According to HSE06, the V_N–S_N complex in wurtzite AlN (charge +1, spin 1/2, about C1 symmetry, nucleus: Al with 3 N at 1.87 to 1.91 Å, 3.11 Å from the atom with the most spin) (remark: the isotropic part lacks core polarization) has an aluminum-27 A-tensor principal value closest to zero of 175 MHz, a principal ²⁷Al hyperfine coupling of second-largest magnitude of 176 MHz and an aluminum-27 A-tensor principal value with the largest magnitude of 214 MHz.